crystal; symmetry; case; theory; formation energy [eV]
MnFe3Co; I4mm; neutral Fe vacancy (next to 4 Co and 4 Fe), 25-atom cell, from the pure elements; DFT (PBEsol); 2.13